## ZrCuGa (space group P63/mmc), r2SCAN structure
r2SCAN results
remark: the lattice has imaginary phonons at 295 K in one or more functionals
ballistic conductance per area (across the (0001) plane): 0.713 ×10¹⁵ S/m²
ballistic conductance per area (across the (10-10) plane): 0.622 ×10¹⁵ S/m²
ballistic conductance per area (across the (11-20) plane): 0.639 ×10¹⁵ S/m²
ballistic conductance per area (across the (10-11) plane): 0.698 ×10¹⁵ S/m²

## A15 triniobium aluminide, r2SCAN structure
r²SCAN + spin-orbit coupling results
remark: the lattice has imaginary phonons at 295 K in one or more functionals
ballistic conductance per area (across the (001) plane): 0.883 ×10¹⁵ S/m²
ballistic conductance per area (across the (110) plane): 0.937 ×10¹⁵ S/m²
ballistic conductance per area (across the (111) plane): 0.950 ×10¹⁵ S/m²

## tetragonal ZnHf$_{2}$ (space group No. 139), r2SCAN structure
PBEsol results
ballistic conductance per area (across the (001) plane): 0.422 ×10¹⁵ S/m²
ballistic conductance per area (across the (100) plane): 0.673 ×10¹⁵ S/m²
ballistic conductance per area (across the (110) plane): 0.657 ×10¹⁵ S/m²
ballistic conductance per area (across the (101) plane): 0.660 ×10¹⁵ S/m²
ballistic conductance per area (across the (111) plane): 0.651 ×10¹⁵ S/m²

## Sc5Ge3 (space group P63/mcm), r2SCAN structure
r²SCAN + spin-orbit coupling results
ballistic conductance per area (across the (0001) plane): 0.233 ×10¹⁵ S/m²
ballistic conductance per area (across the (10-10) plane): 0.191 ×10¹⁵ S/m²
ballistic conductance per area (across the (11-20) plane): 0.190 ×10¹⁵ S/m²
ballistic conductance per area (across the (10-11) plane): 0.225 ×10¹⁵ S/m²

## orthorhombic Y$_{5}$Ge$_{4}$ (space group No. 64), r2SCAN structure, axes b < c < a
LAK results
ballistic conductance per area (across the (001) plane): 0.263 ×10¹⁵ S/m²
ballistic conductance per area (across the (100) plane): 0.0605 ×10¹⁵ S/m²
ballistic conductance per area (across the (010) plane): 0.261 ×10¹⁵ S/m²
ballistic conductance per area (across the (110) plane): 0.232 ×10¹⁵ S/m²
ballistic conductance per area (across the (101) plane): 0.237 ×10¹⁵ S/m²
ballistic conductance per area (across the (011) plane): 0.270 ×10¹⁵ S/m²

## orthorhombic CdAuSr (space group No. 62), r2SCAN structure, axes b < a < c
HSE06 results
ballistic conductance per area (across the (001) plane): 0.363 ×10¹⁵ S/m²
ballistic conductance per area (across the (100) plane): 0.358 ×10¹⁵ S/m²
ballistic conductance per area (across the (010) plane): 0.441 ×10¹⁵ S/m²
ballistic conductance per area (across the (110) plane): 0.457 ×10¹⁵ S/m²
ballistic conductance per area (across the (101) plane): 0.362 ×10¹⁵ S/m²
ballistic conductance per area (across the (011) plane): 0.442 ×10¹⁵ S/m²

## orthorhombic Sn$_{2}$Nb (space group No. 70), r2SCAN structure, axes a < b < c
LAK results
ballistic conductance per area (across the (111) plane): 0.370 ×10¹⁵ S/m²

## YPdGa2 (space group Cmcm), r2SCAN structure, axes a < c < b
r2SCAN results
ballistic conductance per area (across the (001) plane): 0.449 ×10¹⁵ S/m²
ballistic conductance per area (across the (100) plane): 0.510 ×10¹⁵ S/m²
ballistic conductance per area (across the (010) plane): 0.429 ×10¹⁵ S/m²
ballistic conductance per area (across the (110) plane): 0.497 ×10¹⁵ S/m²
ballistic conductance per area (across the (101) plane): 0.502 ×10¹⁵ S/m²
ballistic conductance per area (across the (011) plane): 0.472 ×10¹⁵ S/m²

## TlCu4Se3 (space group P4/mmm), r2SCAN structure
HSE06 results
ballistic conductance per area (across the (001) plane): 0.0929 ×10¹⁵ S/m²
ballistic conductance per area (across the (100) plane): 0.276 ×10¹⁵ S/m²
ballistic conductance per area (across the (110) plane): 0.262 ×10¹⁵ S/m²
ballistic conductance per area (across the (101) plane): 0.261 ×10¹⁵ S/m²
ballistic conductance per area (across the (111) plane): 0.255 ×10¹⁵ S/m²

## epsilon-tantalum nitride (space group No. 189), r2SCAN structure
PBEsol results
ballistic conductance per area (across the (0001) plane): 0.188 ×10¹⁵ S/m²
ballistic conductance per area (across the (10-10) plane): 0.205 ×10¹⁵ S/m²
ballistic conductance per area (across the (11-20) plane): 0.216 ×10¹⁵ S/m²
ballistic conductance per area (across the (10-11) plane): 0.214 ×10¹⁵ S/m²

## CrB-type YGe (space group Cmcm), r2SCAN structure, axes c < a < b
r2SCAN results
ballistic conductance per area (across the (111) plane): 0.495 ×10¹⁵ S/m²

## B33 AlZr, r2SCAN structure, axes a < c < b
HSE06 results
ballistic conductance per area (across the (111) plane): 0.694 ×10¹⁵ S/m²

## rhombohedral Au$_{2}$Sr$_{3}$ (space group No. 148), r2SCAN structure
LAK results
ballistic conductance per area (across the (0001) plane): 0.258 ×10¹⁵ S/m²
ballistic conductance per area (across the (10-10) plane): 0.195 ×10¹⁵ S/m²
ballistic conductance per area (across the (11-20) plane): 0.196 ×10¹⁵ S/m²
ballistic conductance per area (across the (10-11) plane): 0.209 ×10¹⁵ S/m²

## TiAl3-type Ga$_{3}$Hf
PBEsol results
remark: not checked against measurements
ballistic conductance per area (across the (001) plane): 0.467 ×10¹⁵ S/m²
ballistic conductance per area (across the (100) plane): 0.532 ×10¹⁵ S/m²
ballistic conductance per area (across the (110) plane): 0.483 ×10¹⁵ S/m²
ballistic conductance per area (across the (101) plane): 0.531 ×10¹⁵ S/m²
ballistic conductance per area (across the (111) plane): 0.488 ×10¹⁵ S/m²
ballistic conductance per area (mean over all planes): 0.504 ×10¹⁵ S/m²

## cubic ZnCu$_{2}$Zr (space group No. 225), r2SCAN structure
r²SCAN + spin-orbit coupling results
ballistic conductance per area (across the (001) plane): 0.474 ×10¹⁵ S/m²
ballistic conductance per area (across the (110) plane): 0.497 ×10¹⁵ S/m²
ballistic conductance per area (across the (111) plane): 0.513 ×10¹⁵ S/m²

## full-Heusler SnNi$_{2}$Lu, r2SCAN structure
PBEsol results
ballistic conductance per area (across the (001) plane): 0.573 ×10¹⁵ S/m²
ballistic conductance per area (across the (110) plane): 0.626 ×10¹⁵ S/m²
ballistic conductance per area (across the (111) plane): 0.650 ×10¹⁵ S/m²